Within r2SCAN, Ba2H3Br in P-3m1 (at 300 K) is found to have a third-order force as a percentage of the second-order force for classical thermal displacements of 20, a % of heat-carrying phonon scattering from 4ph processes of 22 and a coherence contribution to lattice thermal conductivity in percent of 7.